In on Rh's site at the 1/2⟨110⟩ 60° dislocation in Rh [Fm-3m] (Burgers vector 1/2⟨110⟩, line along ⟨110⟩, glide plane (111), one defect per 8.0 Å of line) was studied in PBEsol, where its distance from In to its nearest atom (at the core) equals 2.65 Å, its Löwdin charge of In (at the core) equals -0.62 e, its distance of its best site from the core's centre equals 3.0 Å and its excess Voronoi volume of its best site in the clean core equals 7.3 %.